Q: What does SevenNet-l3i5 (machine-learned potential) give for neutral antisite In on the Zn sublattice in ZnInNO in Pca21 (32-site supercell, all Δμ = 0 relative to the elemental phases)?
A: The E_form is 0.5 eV.

Task: estimate the PET-OMAD-S (machine-learned potential) result for a neutral In vacancy (site 3 of 4) in In2GaSb3 in P3m1 (36-site supercell, all Δμ = 0 relative to the elemental phases).
Answer: E_form 2.1 eV

Task: estimate the PET-OMat-S (machine-learned potential) result for neutral antisite Zn on the La sublattice in LaCu2Zn2 in I4/mmm (25-site supercell, all Δμ = 0 relative to the elemental phases).
Answer: E_form 2.3 eV

Task: estimate the r2SCAN+SOC result for neutral antisite Ag on the Sb sublattice (site 2 of 2) in AgSbTe2 in P-3m1 (36-site supercell, all Δμ = 0 relative to the elemental phases) (remark: doubtful: it includes the strain energy of another functional's geometry).
Answer: E_form -0.7 eV

Q: What does r2SCAN+SOC give for neutral antisite Mo on the Nb sublattice in NbWMo2 in P4/mmm (32-site supercell, all Δμ = 0 relative to the elemental phases)?
A: The E_form is 0.3 eV.

Task: estimate the HSE06 result for a neutral Sc vacancy (14-fold site) in Sc3Ir2Cu in Cmmm (24-site supercell, all Δμ = 0 relative to the elemental phases) (remark: doubtful: it includes the strain energy of another functional's geometry).
Answer: E_form 4.0 eV

Task: estimate the PET-MAD-S 1.6 (machine-learned potential) result for a neutral Ga vacancy (site 2 of 4) in Ga4N3As in Pmn21 (32-site supercell, all Δμ = 0 relative to the elemental phases).
Answer: E_form 5.0 eV

Q: What does HSE06 give for a neutral O vacancy in LaIrCoO6 in P312 (27-site supercell, all Δμ = 0 relative to the elemental phases) (remark: doubtful: it includes the strain energy of another functional's geometry)?
A: The E_form is 2.6 eV.

Q: What does LDA give for a neutral S vacancy (site 5 of 7) in ordered MoS1.75Se0.25 in P3m1 (36-site supercell, all Δμ = 0 relative to the elemental phases) (remark: doubtful: it includes the strain energy of another functional's geometry)?
A: The E_form is 3.6 eV.

Q: What does HSE06 give for a neutral Hf vacancy in HfCu4Zn in F-43m (24-site supercell, all Δμ = 0 relative to the elemental phases) (remark: doubtful: it includes the strain energy of another functional's geometry)?
A: The E_form is 2.4 eV.

Q: What does HSE06 give for a neutral interstitial Li atom in Ba2Lu2O5 in Ima2 (36-site supercell, all Δμ = 0 relative to the elemental phases) (remark: doubtful: it includes the strain energy of another functional's geometry)?
A: The E_form is 1.0 eV.

Task: estimate the optB86b-vdW result for a neutral C interstitial in CaMgCu in P4/nmm (48-atom cell, from the pure elements) (remark: doubtful: it includes the strain energy of another functional's geometry).
Answer: E_form 1.2 eV

Task: estimate the rVV10 result for a neutral N interstitial in Mg3HfTi2N6 in C2/m (48-site supercell, all Δμ = 0 relative to the elemental phases) (remark: doubtful: it includes the strain energy of another functional's geometry).
Answer: E_form 3.8 eV

Q: What does SCAN+rVV10 give for a neutral interstitial B atom in Ba3Zn4Ge2 in C2/m (27-site supercell, all Δμ = 0 relative to the elemental phases) (remark: doubtful: it includes the strain energy of another functional's geometry)?
A: The E_form is 1.9 eV.

Task: estimate the optB88-vdW result for a neutral Se interstitial in HfTaSe in P4/nmm (24-atom cell, from the pure elements) (remark: doubtful: it includes the strain energy of another functional's geometry).
Answer: E_form 3.0 eV

Q: What does PBEsol give for a neutral O vacancy (site 8 of 8) in SrUSe2O8 in P-1 (24-site supercell, all Δμ = 0 relative to the elemental phases)?
A: The E_form is 2.6 eV.

Task: estimate the r2SCAN result for a neutral Ag vacancy in ScAg2In in Fm-3m (64-atom cell, from the pure elements).
Answer: E_form 0.6 eV

Task: estimate the PBEsol result for a neutral Ga vacancy (site 1 of 2) in InGa4Te7 in Pmn21 (24-site supercell, all Δμ = 0 relative to the elemental phases).
Answer: E_form 1.5 eV

Task: estimate the vdW-DF-cx result for a neutral Al vacancy (11-fold site) in HfCoAl5 in P4/mmm (28-site supercell, all Δμ = 0 relative to the elemental phases) (remark: doubtful: it includes the strain energy of another functional's geometry).
Answer: E_form 2.0 eV

Task: estimate the MS-B86bl result for a neutral Ag vacancy (site 2 of 4) in Pt3Ag2 in P1 (30-atom cell, Pt-rich) (remark: doubtful: it includes the strain energy of another functional's geometry).
Answer: E_form 1.3 eV

Q: What does rMS-RPBEl give for a neutral Cu-on-Co antisite in CoCuAl in P21/m (24-atom cell, from the pure elements) (remark: doubtful: it includes the strain energy of another functional's geometry)?
A: The E_form is 0.1 eV.

Task: estimate the MS0 result for a neutral Ag vacancy in PtAgCu6 in P4/mmm (32-site supercell, all Δμ = 0 relative to the elemental phases) (remark: doubtful: it includes the strain energy of another functional's geometry).
Answer: E_form 1.6 eV

Q: What does PBEsol give for a neutral Cs vacancy in Cs2NaBiCl6 in Fm-3m (30-atom cell, from the pure elements)?
A: The E_form is 5.1 eV.

Task: estimate the r2SCAN result for a neutral Al vacancy (site 5 of 6) in Ru4IrNiAl6 in P4mm (48-site supercell, all Δμ = 0 relative to the elemental phases).
Answer: E_form 4.7 eV